{"formula": "CuEr3S7Sn(10-10) surface", "sg": "P6_3, #173", "case": "terminated by S over S and Er", "xc": "DFT-r2SCAN", "surface energy [J/m2]": 0.58}
{"formula": "InSc2Se4(023) surface", "sg": "Cmcm, #63", "case": "terminated by a half layer of Se over Se and Se", "xc": "DFT-r2SCAN", "surface energy [J/m2]": 0.36}
{"formula": "Ca2O6TaV(010) surface", "sg": "P2_1/c, #14", "case": "terminated by 2 O over Ca", "xc": "r²SCAN+U", "surface energy [J/m2]": 1.42}
{"formula": "N3Sr2V(021) surface", "sg": "C2/c, #15", "case": "terminated by Sr over N, Sr (out of SrN), N (out of SrN), V, N and SrN", "xc": "DFT-r2SCAN", "surface energy [J/m2]": 1.21}
{"formula": "iridium(10-11) surface", "sg": "P6_3/mmc, #194", "case": "terminated by a half layer of Ir over Ir and Ir", "xc": "DFT-r2SCAN", "surface energy [J/m2]": 2.75}
{"formula": "B3 aluminum arsenide(110) surface", "case": "terminated by AlAs over AlAs", "xc": "DFT-r2SCAN", "surface energy [J/m2]": 0.86}
{"formula": "Y2V2O7", "sg": "P-1", "case": "(010) surface, ending in O over YO", "xc": "r²SCAN+U", "surface energy [J/m2]": 1.02}
{"formula": "In6PtSr(102) surface", "sg": "P4/mmm, #123", "case": "terminated by In over In and In", "xc": "DFT-r2SCAN", "surface energy [J/m2]": 0.60}
{"formula": "RbVF4·2H2O", "sg": "C2/c", "case": "(10-1) surface, ending in H over FHO", "xc": "r²SCAN+U", "surface energy [J/m2]": 0.23}
{"formula": "CP2Sc6Se3(100) surface", "sg": "C2/m, #12", "case": "terminated by ScPSe over Sc", "xc": "DFT-r2SCAN", "surface energy [J/m2]": 0.57}
{"formula": "F4PdSr(112) surface", "sg": "I4/mcm, #140", "case": "terminated by F over 2 F", "xc": "DFT-r2SCAN", "surface energy [J/m2]": 0.70}
{"formula": "Cd4Te5Zn(11-20) surface", "sg": "R3m, #160", "case": "terminated by Cd4Te5Zn over Cd4Te5Zn", "xc": "r²SCAN+rVV10", "surface energy [J/m2]": 0.35}
{"formula": "Ba6O8Zr(110) surface", "sg": "Fm-3m, #225", "case": "terminated by a half layer of Ba over 2 O", "xc": "DFT-r2SCAN", "surface energy [J/m2]": 0.71}
{"formula": "MnPdSi(10-10) surface", "sg": "P-62m, #189", "case": "terminated by Mn over Si", "xc": "DFT-r2SCAN", "surface energy [J/m2]": 1.72}
{"formula": "Sc3CoC4", "sg": "Immm", "case": "(001) surface, ending in Sc over 2 C", "xc": "DFT-r2SCAN", "surface energy [J/m2]": 1.96}
{"formula": "Mg3Pd4In", "sg": "I4/mmm", "case": "(001) surface, ending in half a plane of MgIn over 2 Pd", "xc": "DFT-r2SCAN", "surface energy [J/m2]": 1.52}